{"formula": "Y6GaTe5", "sg": "C2/m", "case": "neutral Y vacancy (site 1 of 2), 36-atom cell", "xc": "DFT-PBEsol", "D(E) averaged from about 0.4 eV below to about 0.4 eV above EF [states/eV per atom]": 0.384}